Simulation summary

With r2SCAN, we obtain for LaRhCuSn2 (space group P4/nmm) a minimum Cu–Sn interatomic distance of 2.55 angstrom, a minimum Rh–Sn interatomic distance of 2.64 angstrom and a minimum La–Sn interatomic distance of 3.38 angstrom.